- Co4Zr3Ge4 (#71), biaxially strained by -2.4% in the (001) plane, cell otherwise fixed: DFT-PBEsol density of states within about 0.4 eV of the Fermi level 0.683 states/eV per atom, energy relative to the unstrained cell 23.59 meV/atom, mean in-plane stress, positive in tension -11.60 GPa